Calculated properties

Crystal; Symmetry; System; Theory; Remark; Formation energy [eV]
Ba2MgZn3Al4; P-4m2; neutral Ba vacancy, 30-atom cell, from the pure elements; PET-MAD-S 1.6 (machine-learned potential); -; 3.21
Hf3TiN4; Cmmm; neutral N vacancy (next to 5 Hf and 1 Ti), 32-atom cell, from the pure elements; GGA-PBEsol; doubtful; 3.45
SSc4Se3; Cmmm; neutral Se vacancy (V_Se) (site 2 of 2), 32-atom supercell, elemental reference states; r²SCAN; -; 4.11
O8Si2SnZn2; C2/m; neutral H in an interstitial position (H_i), 26-atom supercell, elemental reference states; WC; doubtful: it includes the strain energy of another functional's geometry; 0.24
Al3Ga4N7; Cm; neutral N vacancy (V_N) (site 5 of 7), 28-atom supercell, elemental reference states; PET-OMat-S (machine-learned potential); -; 3.08
Mg2CdZn5O8; P3m1; neutral Zn-on-Mg antisite (site 1 of 2), 48-atom cell, from the pure elements; r²SCAN; -; 2.43
CoMoNi2Si5; I-4m2; neutral Ni antisite on the Co site (Ni_Co), 45-atom supercell, elemental reference states; r²SCAN; -; 0.14
CaF2 (calcium fluoride); P-62m; neutral F vacancy (V_F) (11-fold site), 54-atom supercell, Ca-rich conditions; r2SCAN+D3(BJ)-ATM; doubtful: it includes the strain energy of another functional's geometry; 0.63
Hf3NiSb2Zr3; P31m; neutral Sb vacancy (V_Sb), 27-atom supercell, elemental reference states; r²SCAN; -; 4.59
FeNiPdPt; I-4m2; neutral Fe antisite on the Ni site (Fe_Ni), 32-atom supercell, elemental reference states; r²SCAN; -; -0.22
Pd2Te3; R-3m; neutral Pd-on-Te antisite (3-fold site), 35-atom cell, Pd-rich; GGA-PBEsol; -; 0.25
Ba6HfO8; Fm-3m; neutral native O interstitial (O_i), 30-atom supercell, elemental reference states; rMS-RPBEl; doubtful: it includes the strain energy of another functional's geometry; -0.23